optPBE-vdW run on Cd5HgS3Te3 (Cm, monoclinic) finished: calculated band gap = 0.2 eV
PBEsol run on BaMgS2O8 (R-3), neutral Mg vacancy, 48-atom cell finished: calculated width of the largest electronic gap close to EF = 5.992 eV, calculated HOMO-LUMO gap = 0.000 eV
r²SCAN run on Zn2SSe (Pmm2, orthorhombic), neutral Zn-on-S antisite (Zn_S) (site 1 of 3), 24 atoms per supercell, pure elements as reference finished: formation energy E_f = 5.1 eV
HISS run on Ti7WSn2C4P2 (Aem2), far pair finished: N(E) within ~0.4 eV of EF = 0.318 states/eV per atom
HSE06 run on Cs2NaNbOF5 (I4mm, tetragonal), neutral Cs vacancy (V_Cs), 30 atoms per supercell, pure elements as reference (remark: doubtful: it includes the strain energy of another functional's geometry) finished: formation energy E_f = 0.9 eV
PET-OMat-S (machine-learned potential) run on Sc4Ag2CuAl (R-3m, rhombohedral) finished: Hill shear modulus = 33.11 GPa, Hill-averaged Young's modulus = 87.28 GPa, elastic stiffness constant C11 = 133.9 GPa, elastic stiffness constant C12 = 61.90 GPa, elastic stiffness constant C13 = 44.24 GPa, elastic stiffness constant C33 = 149.9 GPa
r2SCAN+D3(BJ)-ATM run on Hf6O (P-31m) finished: N(E) within ~0.4 eV of EF = 0.563 states/eV per atom
r²SCAN run on (001)-oriented zinc diarsenide surface (P4_32_12, tetragonal), film 9.7 angstroms in thickness finished: ionisation energy = 4.9 eV
PET-MAD-S 1.6 (machine-learned potential) run on Y4HfZrC6 (C2/m) finished: bulk modulus = 135 GPa
HISS+SOC run on (100)-oriented Ca4BiTe2Br surface (I4/mmm, tetragonal), film 6.3 angstroms in thickness finished: E_vac − E_CBM = 2.3 eV
optB88-vdW run on Ba4Sr2Ca3 (C2/m, monoclinic) finished: N(E) within ~0.2 eV of EF = 1.429 states/eV per atom
EAM (force field) run on Pt3Pd2 (I4/mmm) finished: bulk modulus = 271 GPa
HSE06 run on Co2PtSi2 (P4/mbm), (100) surface, 6.6 Å film (remark: doubtful: it includes the strain energy of another functional's geometry) finished: E_surf = 1.1 J/m^2
HSE06 run on Cu4Li3 (C2/m, monoclinic) finished: calculated band gap = 0.0 eV
AK13 run on Cu2CdSiSe4 (Pmn21), Ta substituting for Cd, 1 in 4 finished: calculated HOMO-LUMO gap = 0.516 eV
BEEF-vdW run on RbTbZnTe3 (Cmcm, orthorhombic), neutral Zn vacancy (V_Zn), 36 atoms per supercell, pure elements as reference (remark: not the ground state; doubtful: it includes the strain energy of another functional's geometry) finished: formation energy E_f = 2.2 eV
EAM (force field) run on (10-10)-oriented Ni5Al surface (P-62m, hexagonal), film 11.2 angstroms in thickness finished: E_surf = 2.1 J/m^2
MACE-MPA-0 (machine-learned potential) run on Sc2Ni3SnGe (Pm, monoclinic) finished: bulk modulus = 120 GPa
r²SCAN run on Y3ScIn4N8 (Cm, monoclinic), neutral N vacancy (V_N) (next to 4 In and 2 Y), 32-atom simulation cell finished: average outward displacement of the defect's nearest neighbors = 0.010 Å, largest atomic shift in the host crystal = 0.110 Å
HSE06 run on Co2PtAl3 (P2/m, monoclinic) finished: atomic volume = 12 Å^3/atom
LDA run on Ca2RhPt3 (R-3m), Ir substituting for Pt, 1 in 12 (remark: doubtful: it includes the strain energy of another functional's geometry) finished: substitutional energy = 0.7 eV
HSE06+D3 run on Hf2SSe3 (P2/m, monoclinic), sheet, thickness of 2 layers finished: E_vac − E_CBM = 4.9 eV
TPSS run on Mg6S5Se (C222) (remark: doubtful) finished: direction-averaged hole mass mh (harmonic mean) = 0.693 m₀
HSEsol run on NbVSi (Pnma), (001) surface, 15.7 Å film finished: vacuum work function = 4.1 eV